First-principles data

- hexagonal Al₃Y (P6₃/mmc, no. 194), pair made of an aluminum vacancy and oxygen at an interstitial site (V_Al–Oᵢ), in a hole beside the vacant site: RPBE (remark: not checked against measurements) ΔE_f relative to the most stable O site (Al-rich limit set by E_f = 0 for a native defect) 1.33 eV, ΔE_f relative to the most stable O site (Y-rich limit set by E_f = 0 for a native defect) 0.31 eV, formation energy relative to the most stable O site, at the midpoint of the chemical potential range 0.82 eV
- O(2×1)/Mo(110) with threefold-hollow adsorption at θ_O = 0.5, N atom (in C6H14N; bonded to 2 C, and to 2 Mo of the surface) of the adsorbed product of the step SiH3(NiPr2) → SiH3* + NiPr2*, θ = 0.89 nm⁻²: r²SCAN+rVV10 (remark: the product may have lower forms) N-C bond length (min) 1.49 Å, maximum N–C bond length 1.50 Å, shortest N–Mo bond length to the surface 2.21 Å, maximum N–Mo bond distance to the substrate 2.28 Å, height relative to the topmost heavy atom of the surface before adsorption 0.9 Å
- amorphous SiO2 with 4.1 Si-CH3 per nm², etch step (*O)2Si(CH3)2 + HF(g) + NH3(g) → (*O)SiF(CH3)2 + *OH + NH3(g) (HF breaking the Si-O back bond, with NH3 as the proton's relay), at the Si that starts bonded to O at 1.64, O at 1.65, C at 1.84 and C at 1.85 Å, whose 1.64 Å bond breaks, 1.45 nm² cell: HSE06-D3(BJ)//r²SCAN+rVV10 with a ωB97M-V cluster correction (remark: r2SCAN+rVV10 missed its lab check on barriers; may include the release of crowding strain; one patch of a glass that a learned potential made; one site of one small amorphous model) forward barrier from the adsorbed state 0.91 eV, barrier height relative to the separated reactants -0.21 eV, activation energy of the reverse reaction starting from the adsorbed products 0.78 eV
- h-BN, pair made of a nitrogen vacancy and a boron antisite on the nitrogen site (V_N–B_N), at the measured lattice, charge 0, spin 1/2, about Cs symmetry, nucleus: B with 2 N at 1.44 to 1.47 Å and 1 B at 1.63 Å, 1.63 Å from the atom with the most spin: HSE06 hybrid DFT (remark: in a test radical the isotropic part was over 25% off the all-electron value) ¹¹B Fermi contact term A_iso -12.4 MHz, axial part b of the boron-11 hyperfine tensor (where A∥ = a + 2b) 3.16 MHz
- C_O with added H near the a-HfO₂/a-InGa₃Zn₂O₈ interface, 1.9 Å into the a-InGa₃Zn₂O₈ from interface 1: HSE06 hybrid DFT (remark: one site in one model; the passivant doesn't stay bonded at the defect) M_tot (spin) for charge state +4 1 Bohr magnetons, highest Hirshfeld atomic spin density, on C, q = +4 0.52 Bohr magnetons
- amorphous InGaZnO₄ generated with a cooling rate of 3 K/ps, Ga atom (with a share of the trapped electrons; neighbours O at 1.88, 1.93 and 1.94 Å; nearest metal Zn at 2.40 Å; 1.53 Å from the defect) at an O vacancy with one H 3.6 Å away (charge -1; as H on metal; the missing O was bonded to 2 In and 1 Zn; the metals nearest to the vacant site are Zn at 1.4 Å, Ga at 1.5 Å, In at 2.4 Å, Zn at 2.9 Å and Zn at 3.5 Å): HSE06 on r²SCAN geometries (remark: such values missed their lab check; a learned potential made the glass; metals trap two of the electrons, and in HSE06 such forms are almost never as stable as charge +1) ⁷¹Ga NMR quadrupolar coupling parameter C_Q -32.3 MHz, electric-field-gradient (EFG) asymmetry η 0.44
- amorphous In-Zn-O with In:Zn = 1:5, O atom (bonded to 1 In and 3 Zn; 3.74 Å from the defect) at an O vacancy holding one H (charge -1; as H on metal; the missing O was bonded to 1 In and 3 Zn; nearest metals Zn at 1.7 Å, Zn at 1.9 Å, In at 2.1 Å, Zn at 2.6 Å and Zn at 2.9 Å): LAK on r²SCAN geometries (remark: such values missed their lab check; a learned potential made the glass; it may ionize in a larger cell; metals trap two of the electrons, and in HSE06 such forms are almost never as stable as charge +1) ¹⁷O quadrupole coupling C_Q (eQV_zz/h) 2.05 MHz
- reaction Co(iPr-dad)2* → Co(CH3CH(CH3)NCHCNCH(CH3)CH3)(iPr-dad)* + H* on Co/Si-terminated CoSi(100) precovered with 2.6 CH3 per nm², 1.56 nm² cell, iPr-dad: 1,4-diisopropyl-1,4-diazabutadiene: optB88-vdW//rev-vdW-DF2 (remark: the same calculation in rev-vdW-DF2 missed its lab check on clean surfaces' barriers; the program warned about an electronic state) reaction barrier measured from the adsorbed reactant 0.75 eV
- S on Si's site near the interface of pseudomorphic Si0.75Ge0.25 on Si(001), Δz = 2.1 Å into Si from interface 1, site with coordination 4 (all Si): HSE06 hybrid DFT (remark: one site in one model) M_tot (spin) for charge state +2 0.00 Bohr magnetons, d_min of the S atom (bond to Si, q = +2) 2.411 Å, intrinsic atomic orbital charge, S atom, q = +2 -0.08 e
- HCOOH* → CHOH* + O* on Ru(0001) already carrying 5.9 × 10¹⁴ Cl adatoms/cm², cell cross-section 1.02 nm^2: optB88-vdW//rev-vdW-DF2 (remark: the same calculation in rev-vdW-DF2 missed its lab check on clean surfaces' barriers; an adsorbed state may be short-lived) reverse activation energy relative to the separately adsorbed products 0.93 eV
- rutile GeO2 (P42/mnm), Au migration by the interstitial mechanism, path: the lowest for long-range travel along one line, charge +1: DFT (PBEsol) (remark: not checked against measurements) lowest principal value of the migration dipole tensor, P_saddle − ⟨P_ground⟩ with the ground state averaged over its orientations (positive when it dilates the lattice) -10.2 eV, second-largest eigenvalue of the migration dipole tensor P_sad − ⟨P_gs⟩, ground state averaged over its orientations, positive sign for dilation -2.8 eV, ΔP_max, largest principal elastic dipole of the transition state after subtracting the orientation-averaged ground-state dipole (positive for dilatation of the crystal) 0.9 eV
- cubic Ni₃Si (Pm3̄m, no. 221), migration of the argon interstitial, in its equilibrium configuration Ar kicks out a host Si atom and occupies its site: r²SCAN+rVV10 + harmonic transition-state theory on rescaled r²SCAN geometries and vibrations (remark: not checked against measurements; the lowest interstitial has a host atom off its site, which may take a high barrier to reach; in the undisturbed crystal it would dissolve less, bind to vacancies more strongly and perhaps move faster; the small cell strains the interstitial, raising its energy; the small cell strains the saddle, raising its energy; most of the impurity would be trapped at vacancies, so a measured diffusivity would be lower; reaching this path from the most stable site may cost more) base-10 logarithm of the diffusivity D (m²/s) at 100 °C -17.5, base-10 logarithm of the diffusivity D (m²/s) at 400 °C -13.4, base-10 logarithm of the diffusivity D (m²/s) at 800 °C -11.4, apparent activation energy of the diffusion coefficient at 400 °C 0.69 eV, common logarithm of the diffusion frequency factor D₀ in m²/s at 400 °C -8.2
- cubic Al₈SbAs₇ (F4̄3m, no. 216), phosphorus on the arsenic site (P_As), ordered alloy, 24g, 4 Al first neighbours averaging 2.47 Å, elemental-reservoir limit with zero chemical potential offsets: rev-vdW-DF2 with HSE06 band edges (remark: not checked against measurements) formation energy (E_F = E_g/2) -0.22 eV, thermodynamically stable charge state at E_F = E_VBM + E_g/2 0.00 e
- wurtzite AlN (P6₃mc, no. 186), pair made of zirconium on the aluminum site and titanium on the aluminum site (Zr_Al–Ti_Al), charge +1, spin 1/2, about Cs symmetry, nucleus: Ti with 4 N at 1.94 to 2.07 Å, part of the defect and with the most spin: HSE06 hybrid DFT Voronoi spin population of the atom 0.806 electrons, integrated s spin density inside the atomic PAW sphere 0.006 electrons, integrated p spin density inside the atomic PAW sphere 0.006 electrons, atomic d spin population ρ_d (PAW sphere) 0.757 electrons
- cubic Al₃Sc (Pm3̄m, no. 221), random distribution of Nb on the Sc sublattice, c = 5.8/100 per lattice site, or 23% relative to Sc sites only: r²SCAN on PBEsol geometries approximate Sc share of the projected DOS at the Fermi level 44 %, approximate Al share of the projected DOS at the Fermi level 27 %, approximate Nb share of the projected DOS at the Fermi level 29 %
- surface step Al(CH₃)Cl₂* → AlCl₂* + CH₃* on aluminum/copper-terminated θ-CuAl₂(101): harmonic transition-state theory on rev-vdW-DF2 (remark: this method missed its lab check on barriers) log10(k_1/s⁻¹), forward step, T = 200 °C 6.6, log10(k_1/s⁻¹), forward step, T = 300 °C 7.6, log10(k_1/s⁻¹), forward step, T = 400 °C 8.3, log10 of the backward rate constant in site⁻¹ s⁻¹ at 300 °C and unit coverages 9.0, log10 of the reactive sticking coefficient at 300 °C 0.0
- V_Ga near the interface of Si₃N₄ on polar Al₀.₂₅Ga₀.₇₅N surfaces, 3.2 Å from interface 1 on the Al₀.₂₅Ga₀.₇₅N side, metal-face Al₀.₂₅Ga₀.₇₅N(0001) in contact with Si₃N₄: TASK (remark: one site in one model; one charge is only metastable; the defect moves or rebonds away from this site; includes a wider rearrangement of the stack; a broken-symmetry spin state; the same calculation in HSE06 missed its lab check) thermodynamic charge transition level ε(+2/+1) referenced to the Al₀.₂₅Ga₀.₇₅N valence band maximum -0.21 eV
- cubic Y2O3 (Ia-3), Al on Y's site next to interstitial O, charge +1, spin 1/2, on the Y site with 6 O at a mean 2.28 Å, about C1 symmetry, nucleus: Al with 5 O at 1.82 to 2.09 Å, part of the defect, 3.03 Å from the atom with the most spin: HSE06 hybrid DFT (remark: this charge is never the stable one) ²⁷Al quadrupolar coupling constant -6.80 MHz, EFG asymmetry (V_xx − V_yy)/V_zz 0.62, Voronoi spin population of the atom -0.004 electrons, integrated s spin density inside the atomic PAW sphere -0.001 electrons, integrated p spin density inside the atomic PAW sphere -0.001 electrons, atomic d spin population ρ_d (PAW sphere) -0.001 electrons
- a-Al₂O₃ (7.2 OH/nm²), F atom (in a molecule with no bond to the surface; bonded to C; F-C 1.31 Å; one of 4 alike) of intact adsorbed hexafluorobutadiene, θ = 0.90 nm⁻²: PBEsol ΔSCF on r²SCAN+rVV10 geometries (remark: not checked against measurements; one small patch, and a learned potential made the glass; the surface is metastable, as it has a lower form) core-level F 1s binding-energy shift relative to F bonded to C in gaseous C₄F₆, F-C 1.31 Å -1.42 eV
- a single Mg adatom on Nb(110): transition-state theory on RPBE with r²SCAN+rVV10's prefactor (remark: the same calculation in r2SCAN+rVV10 missed its lab check on barriers; only a scale, as the barrier is under 3 kT) adatom hop rate per path along the easy diffusion direction at 100 °C 1.3e+11 s⁻¹, adatom hop rate per path along the easy diffusion direction at 250 °C 2.6e+11 s⁻¹, adatom hop rate per path along the easy diffusion direction at 400 °C 3.9e+11 s⁻¹
- amorphous In-Zn-O with In:Zn = 2:1, O atom (of a hydroxyl; neighbours In at 2.17 Å (which has 6 O), In at 2.23 Å (6 O); H at 0.986 Å; 0.99 Å from the defect) at interstitial H (charge -1; as a hydroxyl; nearest metals Zn at 2.5 Å, In at 2.6 Å, In at 2.6 Å, Zn at 2.7 Å and In at 2.9 Å): r2SCAN meta-GGA (remark: not checked against measurements; a learned potential made the glass; it may ionize in a larger cell; metals trap two of the electrons, and in HSE06 such forms are almost never as stable as charge +1; includes a lasting rearrangement of the glass; without the cell's charged background, about 0.2 eV higher per unit of positive charge; with the core hole its sign may differ) O 1s XPS binding energy shift (initial-state approximation) referenced to the mean of all O sites in the defect-free film 0.40 eV, O 1s binding energy shift without final-state effects, relative to the same atom in the absence of the defect 0.98 eV
- near-interface Ge dangling bond with two Si and one Ge back-bonds at SiO₂ on strain-relaxed Si₀.₂₅Ge₀.₇₅(001), 0.9 Å into the Si0.25Ge0.75 from interface 1, total charge 0, reaction: Ge-H + H2O → Ge-OH + H2: HISS (remark: one path at one site in one model; the reactants have a lower arrangement; not checked against measurements) E_IS − [E(neutral passivated site) + E(H₂O, gas)] -0.06 eV
- amorphous Ga-Zn-O with Ga:Zn = 2:1, O atom (neighbours Ga at 1.84 Å (which has 4 O), Ga at 1.91 Å (3 O), Zn at 1.98 Å (4 O); 2.77 Å from the defect) at an O vacancy holding one H (charge 0; as H on metal; the missing O was bonded to 2 Ga and 1 Zn; nearest metals Ga at 1.8 Å, Ga at 1.8 Å, Zn at 2.2 Å, Ga at 3.0 Å and Zn at 3.1 Å): r2SCAN meta-GGA (remark: a learned potential made the glass; this form is never the stable one in HSE06) local s spin magnetization inside the PAW sphere 0.008 electrons, p component of the local spin magnetization in the PAW sphere 0.050 electrons
- EtSH adsorbed on GaAs(110), with one OH on each top Ga and one H on each top As, coverage 0.74 per nm², intact: ωB97M-V//r²SCAN+rVV10 (remark: not checked against measurements; the surface is metastable, as it has a lower form; at best metastable, as a reacted form is lower in r2SCAN+rVV10) binding energy to the surface (negative if bound) -0.53 eV
- bare Ta(110) surface, ordered monolayer of the phosphonic acid C18H39O3P (R-PO(OH)2 → RPO3* + H2, R = octadecyl), Γ = 5.21 molecules nm⁻², 2/cell: rev-vdW-DF2 (remark: this kind of calculation missed its lab check; such tilts were far too large) tail tilt ⟨θ⟩ from the surface normal 25.5 °
- hexagonal VSi₂ (P6₂22, no. 180), migration of the fluorine interstitial, ∥ [001] (fastest axis), P_F₂ = 1 bar, hypothetical dilute solid solution with no compound formed: r²SCAN + harmonic transition-state theory (remark: not checked against measurements; reaching this path from the most stable site may cost more) base-10 logarithm of the permeability in atoms per meter per second at 100 °C -8.6, base-10 logarithm of the permeability in atoms per meter per second at 400 °C 3.4, base-10 logarithm of the permeability in atoms per meter per second at 800 °C 8.9
- Al(CH₃CH(CH₂)CH₃)* → Al* + CH₃CH(CH₂)CH₃* on Al-terminated NiAl(100): harmonic transition-state theory on rev-vdW-DF2 (remark: this method missed its lab check on barriers; the barrier may be too low, as DFT didn't follow the whole path) log10(k_1/s⁻¹), forward step, T = 200 °C 5.5, log10(k_1/s⁻¹), forward step, T = 300 °C 6.7, log10(k_1/s⁻¹), forward step, T = 400 °C 7.5, log10 of the backward rate constant in site⁻¹ s⁻¹ at 300 °C and unit coverages 4.1
- amorphous SiC:H with a hydrogen content of 42 at.% (simulation cell Si₄₀C₄₄H₆₀), reaction Si-CH3 + H2S → Si-SH + CH4 of one molecule with one Si-CH3 bond, minimum encountered when sampling such bonds: PBE0-D3(BJ) on r²SCAN+rVV10 geometries (remark: barely checked against measurements; the glass is a bond-switching model; probably about 0.2 eV too low, to judge by coupled cluster on molecules) saddle-point energy (isolated molecule + pristine glass taken as zero) 1.83 eV
- fivefold site of ScF₃(100), ligand transfer F* + AlCl(CH3)2 → Cl* + AlF(CH3)2, which hands Cl to a top Sc atom (originally bonded to 5 F; already with 1 Cl in place of as many F), 1.62 nm^2 surface supercell: ωB97M-V//r²SCAN+rVV10 (remark: not checked against measurements) energy of adsorption before the reaction step (negative if bound) -2.23 eV
- cubic SiC (F4̄3m, no. 216), lithium interstitial at the C-core 30-degree Shockley partial, Burgers vector 1/6⟨112⟩, line along ⟨110⟩, glide plane (111), core structure: glide set, with its core atoms paired along the line, one defect per 12.3 Å of line: r2SCAN meta-GGA (remark: this method missed its lab check in Si) defect–dislocation interaction energy at defect charge q = +1, with attraction counted as positive 0.51 eV
- aniline adsorbed on hydroxylated monoclinic ZrO2(-111), with 2.3 terminal OH, 2.3 bridging OH and 2.3 H2O per nm², adsorbed without dissociation, 0.75/nm²: r²SCAN+rVV10 Bader net charge on the adsorbed molecule or its fragments 0.09 e, VL shift upon adsorption -0.44 eV
- gaseous SiCl2(py), name: dichloro(pyridine)silicon: G0W0@ωB97X-D3(BJ)//ωB97X-D3(BJ) binding energy of occupied level 1, counted from the highest, with levels of like energy grouped 8.2 eV, binding energy of occupied level 2, counted from the highest, with levels of like energy grouped 10.5 eV, binding energy of occupied level 3, counted from the highest, with levels of like energy grouped 11.0 eV, binding energy of occupied level 4, counted from the highest, with levels of like energy grouped 11.1 eV, binding energy of occupied level 5, counted from the highest, with levels of like energy grouped 11.7 eV, binding energy of occupied level 6, counted from the highest, with levels of like energy grouped 11.8 eV